KSbBr4 (C2/m, #12) / r²SCAN+D3(BJ) / directionally averaged hole effective mass (harmonic mean) 0.948 m₀ / modulus of rigidity (Hill average) 7.52 GPa / Young's modulus (Voigt–Reuss–Hill average) 19.04 GPa / Poisson's ratio from the Hill-averaged bulk and shear moduli 0.267
Hf2STe3 (P-3m1, #164) / rev-vdW-DF2 / E_f -1.02 eV/atom
SrPd2ZnAl (I-4m2, #119) / TM / atomic volume 19.6 Å^3/atom
ZrCoSi (P63mc, #186) / PET-OMat-S (machine-learned potential) / modulus of rigidity (Hill average) 64.52 GPa / Young's modulus (Voigt–Reuss–Hill average) 169.6 GPa / elastic tensor component C11 243.7 GPa / elastic tensor component C12 118.5 GPa / elastic tensor component C13 118.0 GPa / elastic tensor component C33 187.4 GPa
Sc6Bi4SeS (C2, #5) / r2SCAN / E_f -1.16 eV/atom
PdNi5 (P-62m, #189), on the lattice of MnNi5 / r2SCAN / density of electronic states g(E) within roughly 0.2 eV on either side of the Fermi level 1.680 states/eV per atom / spin polarization near the Fermi level -84.40 % / largest single-site spin moment (m_max) 0.793 μ_B
MgLi2SiS4 (I-42m) / HSE06 / atomic volume 19.9 Å^3/atom
TiMo4Ge3 (I4/mmm, #139) / PET-OMat-S (machine-learned potential) (remark: without LO-TO splitting) / highest phonon wavenumber at q = 0 (without LO–TO splitting) 253 cm^-1
Zr2V3Cr (R-3m, #166) / r2SCAN / atomic volume 16.1 Å^3/atom
Ba2SbTaO6 (C2/m, #12) / BLYP (remark: doubtful) / directionally averaged hole effective mass (harmonic mean) 0.343 m₀
Ba2Mg6PbSi2 (Cm, #8), on the lattice of Ba2Mg6Si2Ge / r2SCAN / density of electronic states g(E) within roughly 0.4 eV on either side of the Fermi level 0.352 states/eV per atom
InGaB2As4 (P1), +0.75% biaxial strain in the (001) plane / r2SCAN / atomic volume 19.3 Å^3/atom